Simulation summary

Crystal, Space group, System, Functional, Remark, Result
c-silicon, -, "Pd_{Si} defect, net magnetization 0 μB (q = +2), 1 μB (q = +1)", hybrid DFT (HSE06), "such barriers missed their lab check, and real ones can be far lower", "Marcus electron-capture barrier, q = +2 1.73 eV; classical barrier for hole capture at charge state +1 (configuration-coordinate diagram) 0.02 eV; Marcus hole-capture barrier, q = +1 0.02 eV"
monoclinic hafnium oxide, "P2₁/c, No. 14", "Ir_{Hf} defect, net magnetization 1 μB (q = -2), 0 μB (q = -3)", DFT (r2SCAN), "one charge is never the lowest (negative U); the host also self-traps holes; such barriers missed their lab check, and real ones can be far lower", "Marcus hole-capture barrier, q = -3 1.74 eV"